Computed values

| Formula | Space group | Functional | Result |
|---|---|---|---|
| MnMg2LaN4 | Pmn21, orthorhombic | DFT (r2SCAN) | μ0M 0.21 T |
| Ca2PdScO6 | P21/c | DFT (r2SCAN) | μ0M 0.098 T; spin polarization at EF -94 % |
| V4O3F5 | Cm, monoclinic | r2SCAN+U | μ0M 0.77 T |
| SnCeLi | P63mc, hexagonal | DFT (r2SCAN) | μ0M 0.039 T; spin polarization at EF 18 % |
| Ta7Se12 | C2/m, monoclinic | r2SCAN+rVV10 | μ0M 0.017 T; spin polarization at EF 26 % |
| Ca2Cu(AsO4)2·2H2O | P21/c, monoclinic | DFT (r2SCAN) | μ0M 0.057 T |
| RbTl2MnBr6 | P1 | r2SCAN+U+rVV10 | μ0M 0.14 T |
| Sc5Sb2As | Pnma | DFT (r2SCAN) | μ0M 0.042 T; spin polarization at EF -1 % |